DFT results

Crystal, System, Theory, Remark, Result
"hydroxylated monoclinic ZrO2(-111), with 4.5 bridging OH per nm², carrying the product of O-H* + RuCpEt(CO)2 → O-RuEt(CO)2* + CpH", "reaction RuEt(CO)2* + H2 → RuH(CO)2* + C2H6, 1.33 nm² cell", rev-vdW-DF2//r2SCAN+rVV10, not checked against measurements; a higher saddle may lie on the way; the reference surface relaxed to a lower form, activation barrier (from the adsorbed state) 0.69 eV; transition-state energy (relative to the separated reactants) 0.61 eV
bare Pt(111), "reaction Ru(tmm)(CO)3 → C7H5O3Ru* + H* (by C-H scission; Ru(tmm)(CO)3 = tricarbonyl(trimethylenemethane)ruthenium) at a full inhibitor layer of pyridine (bound by pyridine → C5H4N* + ½ H2; 4.2 per nm²), less one molecule per cell,, 1.67 nm² cell, gas at 10 Pa", transition-state theory on rev-vdW-DF2//r2SCAN+rVV10, "not checked against measurements; from a constrained structure, not a true saddle; the inhibitors move aside, over an unknown barrier; the rate leaves out the wait in a deeper state, so may be far too fast; the top may be a constrained point on the way into the layer; with estimated vibrations", Arrhenius activation energy of the reaction from the adsorbed state (250 °C) 1.06 eV; log10 of the rate constant of the reaction from the adsorbed state in s⁻¹ (250 °C) 1.9; log10 of the reverse rate constant in s⁻¹ (250 °C) -4.6; log10 of the reaction probability per collision (250 °C) -12.3
a-MoO3 surface (4.1 OH nm⁻²) representing the native oxide of molybdenum, "reaction O-H* + MoO2Cl2 → O-MoO2Cl* + HCl at a full inhibitor layer of ethanol (bound by EtOH + OH* → C2H5O* + H2O; 3.4 per nm²), less one molecule per cell,, 1.46 nm² cell", HSE06-D3(BJ)//r2SCAN+rVV10, "not checked against measurements; from a constrained structure, not a true saddle; one patch of a glass that a learned potential made", "transition-state energy (relative to the separated reactants) 0.11 eV; activation barrier (from the adsorbed state) 0.82 eV; shift of the transition-state energy by the inhibitor (inhibited less uninhibited surface, each at its best site) -0.15 eV"
amorphous SiO2 with 4.1 OH/nm², "reaction C10H23OSi* + H* → C10H24OSi at a full inhibitor layer of (dimethylamino)dimethyl(octyl)silane (bound by SiMe2(nOct)(NMe2) + H* → SiC10H23* + C2H7N; 2.8 per nm²), 1.45 nm² cell", r2SCAN+rVV10, this method missed its lab check on layers' densities and losses; one patch of a glass that a learned potential made; the slab has a lower form, reaction energy (to the adsorbed products) 1.83 eV; reaction energy (to the separated products) 2.97 eV; desorption energy of the gaseous product 1.14 eV